When K$_{5}$CuSbAs (space group R3m) is calculated with r2SCAN (remark: without LO-TO splitting), the maximum zone-center phonon frequency (no LO-TO splitting) is 267 cm⁻¹.
We ran LAK on Nb$_{2}$CSb (space group P6$_{3}$/mmc) (in the Hf$_{2}$CSb lattice) and found that its calculated energy band gap is 0.00 eV.
When TiSnSe$_{2}$Te$_{2}$ (space group C2/m) (in the HfSnSe$_{2}$Te$_{2}$ lattice) is calculated with LDA, the electronic density of states near the Fermi level (within about 0.2 eV) is 0.510 states/eV per atom.
When Cu$_{2}$GaAlO$_{4}$ (space group P-3m1) (under 12 GPa pressure) is calculated with PET-OMAD-S (machine-learned potential), the atomic volume is 9.8 Å³ per atom.
When Ca3Mg (space group P-6m2) is calculated with LDA, the electronic density of states near the Fermi level (within about 0.2 eV) is 1.197 states/eV per atom.
We ran PBEsol on CsK$_{3}$Au$_{2}$Bi$_{2}$ (space group Pm) and found that its calculated energy band gap is 0.75 eV.
We ran BEEF-vdW on Ta$_{8}$Al (space group I4/mmm) and found that its minimum optical phonon frequency ω$_{min}$ at the Γ point (imaginary modes negative) is 61.76 cm⁻¹.
We ran r2SCAN on CaMg$_{5}$La$_{4}$ (space group P2/m) and found that its electronic density of states near the Fermi level (within about 0.4 eV) is 0.897 states/eV per atom.